First-principles data

compound; space group; case; functional; remark; result
HfZrO4; Pc; N on O's site next to Sr on Hf's site, polar orthorhombic phase, Hf and Zr in alternate (001) planes, charge 0, spin 1/2, on the O site with 2 Hf and 1 Zr at a mean 2.11 Å, about C1 symmetry, nucleus: O with 2 Hf at 1.99 to 2.18 Å and 1 Zr at 2.12 Å, 2.72 Å from the atom with the most spin; r2SCAN on HSE06 geometries; in a test radical the isotropic part was over 25% off the all-electron value; "¹⁷O hyperfine coupling (A_xx + A_yy + A_zz)/3 -7.85 MHz; electron–nuclear dipolar coupling constant T for ¹⁷O (A∥ = A_iso + 2T) -3.72 MHz"
two N atoms substituting for neighbouring Te atoms in the same atomic plane of free-standing monolayer 2H-MoTe2; -; -; rev-vdW-DF2; not checked against measurements; association energy (isolated defects minus complex) for neutral pair from neutral constituents 0.24 eV
hydroxylated wurtzite ZnO(0001), with 5.6 bridging OH per nm²; -; "N atom (in C2H7GaNO; bonded to 2 C and Ga, and to Zn of the surface) of the adsorbed product of the step O-Ga(NMe2)2* + H2O → O-Ga(NMe2)(OH)* + HNMe2 (earlier: Ga(NMe2)3 monomer binds at O-H and loses NMe2 as HNMe2), coverage 0.92 per nm²"; r2SCAN ΔSCF on r2SCAN+rVV10 geometries; "its lab check passed, but had no case like this; the slab has an unscreened polarization field; the slab's own field lowers the top's lines by roughly 0.2 eV against the substrate's; the product may have lower forms"; N 1s core ionization energy (relative to the vacuum level of the surface with no adsorbate, calibrated using one experimental peak) 401.74 eV
amorphous indium gallium oxide with an atomic In:Ga ratio of 1:2; -; Ga atom (bonded to 5 O at 1.90 to 1.99 Å), pristine, quenched model 6; HSE06 on r2SCAN geometries; "such values missed their lab check; a learned potential made the glass"; ⁷¹Ga quadrupole coupling C_Q (eQV_zz/h) 19.5 MHz
Al3Pt2; No. 164; free-standing 1.17 nm thick (10-10) film, 10 atomic layers thick, Al-terminated top and bottom, current in the [0001] direction at 300 K; PBEsol on rescaled r2SCAN geometries; not checked against measurements; "ballistic conductance normalised to width 3.58 G₀/nm; G_ballistic/A 0.238 ×10¹⁵ S/m²; area-normalized ballistic conductance relative to bulk 0.723; conductivity relative to bulk at the same constant relaxation time 0.552"
amorphous Ga-Zn oxide (Ga:Zn = 5:1); -; "O atom (bonded to 2 Ga and 1 Zn; 3.14 Å from the defect) at interstitial H (charge +1; as a hydroxyl; nearest metals Ga at 2.4 Å, Ga at 2.4 Å, Ga at 2.8 Å, Zn at 2.9 Å and Ga at 3.0 Å)"; r²SCAN; "not checked against measurements; a learned potential made the glass; without the cell's charged background, about 0.2 eV higher per unit of positive charge; with the core hole its sign may differ"; "O 1s XPS binding energy shift (initial-state approximation) referenced to the mean of all O sites in the defect-free film 0.15 eV; initial-state ΔBE(O 1s) vs. the same atom without the defect 0.08 eV"
RuF5 adsorbed on Ru(0001) precovered with 7.9 CO per nm²; -; 1.02 nm² cell; RPBE//rev-vdW-DF2; the same calculation in rev-vdW-DF2 missed its lab check on clean surfaces; "chemisorption or physisorption energy (negative if bound) -0.72 eV; ΔΔE_ads vs. clean surface (positive = weaker binding) 2.10 eV"
Co; P63/mmc; He trapped at a vacancy, ferromagnetic, vacancies in equilibrium, under 1 bar of He, if no compound forms; r2SCAN on rescaled RPBE geometries; "not checked against measurements; this functional tends to overestimate metals' moments"; "log10 of the helium solubility (atoms per host atom) at 100 °C -61.8; log10 of the helium solubility (atoms per host atom) at 400 °C -36.9; log10 of the helium solubility (atoms per host atom) at 800 °C -25.3"